First-principles data

Task: estimate the PBEsol result for Cs2NaInF6 (Fm-3m) (remark: without LO-TO splitting).
Answer: highest phonon wavenumber at q = 0 (without LO–TO splitting) 471 cm⁻¹

Q: What does LDA give for trigonal Al$_3$B$_5$N$_8$ (No. 156)?
A: The D(E) averaged from about 0.4 eV below to about 0.4 eV above E$_F$ is 0.178 states/eV per atom.